DFT results

compound & symmetry & theory & remark & mean electron effective mass [m_e] \\
\hline
tetragonal KH4WNS4 & I-4 & rev-vdW-DF2 & - & 0.96 \\
monoclinic NaCd2InSe3S & Cm & DFT (r2SCAN) & - & 0.17 \\
Ba4MgTe5 & R-3m & GAM & doubtful & 0.28 \\
rhombohedral RbLi2SbBr6 & R-3 & MS2 & - & 0.93 \\
monoclinic KLaSn2O6 & C2/m & hybrid DFT (HSE06) & - & 0.46 \\
BaCuSi2P3 & P21/m & DFT (r2SCAN) & - & 0.37 \\
CsNa2SbSeS3 & Cm & r2SCAN+SOC & - & 0.99 \\
Sc4N2O3 & C2/m & DFT (r2SCAN) & - & 1.20 \\
orthorhombic AgBC4P2N2 & Cmm2 & PBEsol+D3(BJ) & doubtful & 2.85 \\
tetragonal Ca2WSeO8 & I-4 & DFT (PBEsol) & - & 1.11 \\
tetragonal Ga2Al4P3Sb3 & P-4m2 & DFT (r2SCAN) & - & 0.19 \\
monoclinic InAl2P2As & Cm & DFT (r2SCAN) & doubtful & 0.33 \\
K2AlGaSe4 & I-4 & DFT (PBEsol) & - & 0.26 \\
orthorhombic MgZnGeO4 & Imma & hybrid DFT (HSE06) & - & 0.30 \\
orthorhombic AgInSTe & I212121 & DFT (r2SCAN) & - & 0.09 \\
tetragonal Mg2ZnCdS4 & I-4 & DFT (PBEsol) & - & 0.21 \\
cubic BSbO4 & F-43m & DFT (r2SCAN) & - & 0.53 \\
monoclinic Na2LiVS2Se2 & P2 & hybrid DFT (HSE06) & - & 2.21 \\
monoclinic Lu2Cu2S2TeSe & Cm & GAM & doubtful & 1.09 \\
Rb3LuCl6 & R-3 & DFT (PBEsol) & - & 0.44 \\
monoclinic Li2CdSiSe3Te & Cm & DFT (PBEsol) & - & 0.18 \\
HfTi2GeC4 & P3m1 & DFT (r2SCAN) & - & 0.53 \\
trigonal RbNiSbF6 & P3 & DFT (r2SCAN) & doubtful & 5.16 \\
monoclinic InCdBiBr2Cl4 & C2 & r2SCAN+SOC & - & 1.17 \\
HfGeSi2O8 & Immm & DFT (PBEsol) & - & 0.37 \\
monoclinic InIBr2 & Cm & r2SCAN+D3(BJ) & doubtful & 1.04 \\
cubic K2ZrWO6 & Fm-3m & DFT (r2SCAN) & doubtful & 0.48 \\
trigonal Bi4Sb2Se3 & P-3m1 & PBEsol+D3(BJ) & - & 0.06 \\
half-Heusler TaIrSn & - & AM05 & - & 0.27 \\
monoclinic Ba4P2IBr & P2/m & PBEsol+D3 & doubtful & 0.47 \\
monoclinic BaSrIn4O8 & Pm & hybrid DFT (HSE06) & - & 0.32 \\
HgGa2Se2 & R-3m & DFT (LDA) & - & 0.23 \\